Compound  System  Theory  Remark  Result
O interstitial defect near the SiO2–GaN(1-100) interface  in amorphous SiO2, 0.7 Å from interface 1, coordinated by 2 Ga and 1 Si in charge state +2 and by 1 Ga and 1 Si in charge state -2  HISS  one site in one model; the same calculation in HSE06 missed its lab check  E(0/-2) − E_V, with E_V of GaN 3.54 eV
three-N-backbonded Si dangling bond plus SH near the interface between Si3N4 and the polar faces of GaN  5.1 Å from the N-face GaN (000-1) interface (interface 2) into the amorphous Si3N4  HISS  one site in one model; a lower structure may be missing; the passivant also bonds to other atoms; its rebonding leaves an atom further out short of a bond; its depth differs with its charge; the same calculation in HSE06 missed its lab check  E(+2/0) − E_V, with E_V of GaN 2.30 eV